Calculated properties

crystal  space group  case  functional  remark  result
Eu7Cl2F12  P-6  Cl 2p3/2 core level  HSE06  -  binding energy from the valence band top 199.73 eV
La3Au3Sb4  I-43d  -  r2SCAN + spin-orbit coupling  The undoped crystal's own electrons and holes change the coefficient by 10 μV/K or more up to 10¹⁸ per cm³ at 600 K and up to 10¹⁹ at 900 K, and the second set's often at heavier doping and lower temperature too. Those values, of which some even have their sign reversed, hang on the gap, and on giving electrons and holes the same relaxation time. r2SCAN usually makes a gap too narrow. HSE06 gives these bands a gap of 0.77 eV  undoped Seebeck coefficient (600 K) -368 μV/K; undoped Seebeck coefficient (900 K) -272 μV/K